Calculated properties

a-SiO$_2$ with OH (reconstructed) + 4.1 HF nm⁻², recoil ejection of H2O from the surface, 1.048 eV recoil of H$_2$O as a whole along the outward surface normal, no covalent bonds to the surface, H outermost, 1.45 nm² cell, 0 K, single trajectory; r2SCAN molecular dynamics (remark: may be off, as the trajectory didn't conserve energy well; a learned potential made the glass); atomic-sphere magnetic moment of the H$_2$O group at t = 143.8 fs: 0.00 μB